First-principles data

HfZr₂Si₂ [P4/mbm]
functional: r²SCAN
bulk modulus: 142 GPa

LaCuO₃ [R3̄c]
functional: r²SCAN
bulk modulus: 175 GPa

BaGaBi₂ [Cccm]
functional: r²SCAN+rVV10
bulk modulus: 38 GPa

Ta₂Co [I4/mcm]
functional: r²SCAN
bulk modulus: 237 GPa

Li₃Cu₄Si₂ [P3̄m1]
functional: r²SCAN
bulk modulus: 94 GPa

RuMo7S16 [Amm2]
functional: r²SCAN+rVV10
bulk modulus: 55 GPa

Zr₂NiAs₂ [P6₃/mmc]
functional: r²SCAN+rVV10
bulk modulus: 151 GPa

Zr₁₅NbO₃₂ [I222]
functional: r²SCAN
bulk modulus: 184 GPa

TiV₃O₉ [P2₁/c]
functional: r²SCAN+U
bulk modulus: 62 GPa

Ti₄Al [Imma]
functional: PBEsol
bulk modulus: 118 GPa

Sc₂MgGa₂ [P4/mbm]
functional: r²SCAN
bulk modulus: 76 GPa

ordered Mg₀.₂₅Cd₀.₇₅Te [P4̄3m]
functional: r²SCAN+rVV10
bulk modulus: 42 GPa